Computed values

β-silicon nitride, Ge-O pair (GeSi–ON), charge 0, spin 1/2, on the N site with 3 Si at a mean 1.73 Å, about Cs symmetry, nucleus: N with 2 Si at 1.72 Å and 1 Ge at 1.84 Å, 1.84 Å from the atom with the most spin / PBEsol on HSE06 geometries (remark: this charge is never the stable one) / isotropic part of the nitrogen-14 hyperfine tensor: 11.2 MHz / axial part b of the ¹⁴N hyperfine interaction (A∥ = a_iso + 2b): 7.52 MHz / e²Qq/h (¹⁴N): -1.81 MHz / spin density integrated over the atom's Voronoi cell: 0.136 electrons
wurtzite aluminum nitride [P6₃mc], vacancy-H pair (V(Al)–Hᵢ), charge -1, spin 1/2, about Cs symmetry, nucleus: N with 3 Al at 1.87 Å, with the most spin / PBEsol on HSE06 geometries / isotropic part of the nitrogen-14 hyperfine tensor: 16.9 MHz / axial part b of the ¹⁴N hyperfine interaction (A∥ = a_iso + 2b): 26.1 MHz / e²Qq/h (¹⁴N): 3.64 MHz / spin density integrated over the atom's Voronoi cell: 0.565 electrons